When WBr2_ads → WBr_ads + Br_ads on silicon-terminated tetragonal WSi2(112) is calculated with rev-vdW-DF2, the tungsten-bromine distance in the activated complex (bond being broken) is 2.78 Å, the magnitude of the TS imaginary frequency with the slab atoms held fixed is 27 1/cm, the net Bader charge of the adsorbate at the transition state is -0.37 e and the zero-point vibrational energy correction to the forward reaction barrier is -0.01 eV.